First-principles data

Compound  Space group  Case  Method  Remark  Result
As2SSe2  C2/m  at 1 GPa  rev-vdW-DF2  -  electron effective mass 0.13 m_e
CaMgO2  Pmmn  -  HSE06  -  electron effective mass 0.37 m_e
Fe$_{2}$Ni$_{3}$Pd$_{4}$  C2/m, no. 12  -  PBEsol  -  magnetic moment 1.01 μB/atom
Cd$_{3}$Zn$_{3}$SeTe$_{5}$  P2/m, no. 10  -  PET-OMAD-S (machine-learned potential)  -  bulk modulus 56 GPa
YbI2  Pnnm  +3.6% shear strain between [001] and [100]  PBEsol  doubtful: two programs disagree under PBEsol; 4f levels left out  theoretical smallest direct gap 3.396 eV
scandium orthoniobate  P$\bar{4}$m2, no. 115  -  PBEsol  -  volume 10.4 Å³/atom
In$_{6}$N$_{3}$P$_{2}$As  Pmm2, no. 25  -  HSE06  doubtful: it includes the strain energy of another functional's geometry  formation energy 0.29 eV/atom
CdZnSnSe$_{4}$  I$\bar{4}$, no. 82  -  PBEsol  -  electron effective mass 0.10 m_e
PdS  P63/mmc  +2% biaxial strain in the (0001) plane  r2SCAN  doubtful  mean Fermi velocity 3.605 10⁵ m/s
C7H12Cl6N6O6  C2  -  rVV10  -  lowest optical phonon at the zone centre (negative if imaginary) 46.00 cm⁻¹
Nb$_{2}$WMo$_{4}$  Fmm2, no. 42  uniaxial strain ε = +3.6% along [010]  r2SCAN  -  theoretical band gap 0.00 eV
Co$_{4}$RhNiAl$_{6}$  Imm2, no. 44  uniaxially strained by +1% along [001], zero transverse strain  HSE12s  -  density of states within about 0.4 eV of the Fermi level 0.286 states/eV per atom; spin polarisation near the Fermi level -21.63 %; largest spin moment on one atom 1.665 μB
Ni$_{7}$Pb  Fm$\bar{3}$m, no. 225  -  PBEsol+DMFT  -  largest lasting moment of a d shell in the paramagnet 0.320 μB; largest instantaneous moment of a d shell 1.049 μB; mass enhancement of the quasiparticles 2.151
Cs2LiAgBr2Cl2  Pmm2  -  CAM-B3LYP  -  onset of strong absorption (10 per μm) 7.945 eV; reflectance at 589 nm 5.828 %; refractive index at 589 nm 1.636; extinction coefficient at 589 nm 0.000; refractive index at 193 nm 1.796; extinction coefficient at 193 nm 0.000
PdNi$_{2}$Cu$_{2}$In  P3m1, no. 156  -  r2SCAN  -  reflectance at 589 nm 60.61 %; refractive index at 589 nm 2.271; extinction coefficient at 589 nm 3.517; refractive index at 193 nm 1.397; extinction coefficient at 193 nm 1.727
IrNi5  P-62m  -0.75% biaxial strain in the (0001) plane  LDA  -  magnetic moment 0.54 μB/atom